DFT results

Crystal & Space group & System & Functional & Result & observed \\
\hline
hexagonal tungstia & P6/mmm, hexagonal & +2% uniaxial strain along [1-100] & PBEsol & calculated minimum direct energy gap 1.221 eV & unstrained WO3 (P21/c): smallest direct gap = 3.5 eV (direct optical gap, photoelectrochemical) \\
Fe$_2$AlF$_9$ & P$\bar{3}$m1, trigonal & - & r2SCAN & largest atomic spin magnetic moment 4.280 μB & - \\